Calculated properties

MgCd2Zn4O7 [Cm] by r2SCAN meta-GGA -> unit-cell parameter a 10.32 Å, cell length b 3.083 Å, lattice constant c 9.423 Å
Fe4TiSi3 [P4/mmm], As_Si (site 1 of 3), 1 out of 12 by r2SCAN meta-GGA -> unit-cell parameter a 3.942 Å, lattice constant c 5.551 Å, average distance from the dopant site to its 8 nearest neighbors 2.387 Å, lattice volume change on a per-atom basis 0.883 %
Ca2IrAuIn4 [Pm] by r2SCAN meta-GGA -> unit-cell parameter a 4.441 Å, cell length b 7.838 Å, lattice constant c 5.737 Å, mass density 8.369 g/cc, average nearest-neighbor distance 2.831 Å, mean bond length at the Ca site for 13-fold coordination 3.359 Å
Pb3SnS4 [Pm] by rVV10 -> unit-cell parameter a 6.013 Å, cell length b 4.241 Å, lattice constant c 8.486 Å
Cu3BiSe4 [Pmm2] by r2SCAN meta-GGA -> unit-cell parameter a 4.040 Å, cell length b 8.233 Å, lattice constant c 5.638 Å, mass density 6.336 g/cc, average nearest-neighbor distance 2.437 Å, mean bond length at the Bi site for 4-fold coordination 2.799 Å
MgZn7O8 [R3m], Al_Zn (site 1 of 7), 1 out of 21 by r2SCAN meta-GGA -> unit-cell parameter a 3.222 Å, lattice constant c 62.97 Å, average distance from the dopant site to its 4 nearest neighbors 1.794 Å, lattice volume change on a per-atom basis -0.044 %
Cd3In2GeO8 [Cm] by DFT (PBEsol) -> unit-cell parameter a 18.10 Å, cell length b 3.375 Å, lattice constant c 6.222 Å
Y2Co2Zn [P4/mbm], Cd_Zn, 1 out of 6 by r2SCAN meta-GGA (remark: doubtful: the cells may be in different spin or electronic states, so their differences needn't come from the stated change) -> unit-cell parameter a 7.025 Å, lattice constant c 3.920 Å, lattice volume change on a per-atom basis 5.958 %
Cd3HgS3Se [Amm2], As substituting for Se, 1 in 4 by r2SCAN meta-GGA -> unit-cell parameter a 4.160 Å, cell length b 8.430 Å, lattice constant c 12.02 Å, average distance from the dopant site to its 4 nearest neighbors 2.585 Å, lattice volume change on a per-atom basis -0.170 %
Cu3Au-type Ni3Sn, Be_Ni, 1 out of 24 by r2SCAN meta-GGA -> unit-cell parameter a 3.685 Å, average distance from the dopant site to its 12 nearest neighbors 2.581 Å, lattice volume change on a per-atom basis -0.268 %
c-Zr3N4 [I-43d], K substituting for Zr, 1 in 12 by r2SCAN meta-GGA -> unit-cell parameter a 6.854 Å, average distance from the dopant site to its 8 nearest neighbors 2.709 Å, lattice volume change on a per-atom basis 3.416 %
La2Ag2Sn3 [P21/m] by r2SCAN meta-GGA -> unit-cell parameter a 4.800 Å, cell length b 7.532 Å, lattice constant c 10.50 Å